First-principles data

formula & symmetry & case & theory & net magnetic moment μ [Bohr magnetons per atom] \\
\hline
CuMn2InS4 & I-42m, No. 121 & - & PBEsol+U & 0.00 \\
TiPt2Se4Te2 & P-3m1, No. 164 & - & mTASK & 0.02 \\
Ba2CuNiO4 & C2/m, No. 12 & ε_biax = -3% in the (001) plane, all other strains zero & PBEsol+SOC & 0.12 \\
B2 NiMn & - & - & DFT-r2SCAN & 2.39 \\